Simulation summary

[BEEF-vdW] BeMgSn2As4 (space group I-42m): lowest optical phonon at the zone centre (negative if imaginary) = 74.01 cm⁻¹
[DFT-HSE06] LaYCu2Ga6 (space group Amm2): lowest optical phonon at the zone centre (negative if imaginary) = 75.78 cm⁻¹
[DFT-PBEsol] YCuSnSe2S (space group Cc), (100) plane strained biaxially by +2.4%, remaining dimensions unchanged: lowest optical phonon at the zone centre (negative if imaginary) = 39.90 cm⁻¹
[DFT-PBEsol] SbGa3N3As (space group Cm): lowest optical phonon at the zone centre (negative if imaginary) = 71.79 cm⁻¹